We ran r2SCAN on the monoclinic Ba₂La₂FeCrTi₂O₁₂ (001) surface [No. 6] and found that its surface energy is 1.21 J/m^2.

When the monoclinic TaMo₅N₉ (023) surface [No. 8] is calculated with r2SCAN, the surface energy is 2.04 J/m^2.

We ran r2SCAN on the orthorhombic Cs₂RbTeF (001) surface [No. 74] and found that its surface energy is 0.21 J/m^2.

When the hexagonal LiNbSeS (10-10) surface [No. 186] is calculated with r²SCAN+rVV10, the surface energy is 1.55 J/m^2.

We ran r²SCAN+rVV10 on the (110) surface of CaInTe2 [P4/mmm] and found that its surface energy is 0.42 J/m^2.

When the (103) surface of LiTi2N3 [Fddd] is calculated with r2SCAN, the surface energy is 1.16 J/m^2.

We ran r2SCAN on the (001) surface of Ba3CaMg2Sn3 [P4/nmm] and found that its surface energy is 0.31 J/m^2.

When the monoclinic Bi₁₂Se₁₉ (001) surface [No. 11] is calculated with r²SCAN+rVV10, the surface energy is 0.10 J/m^2.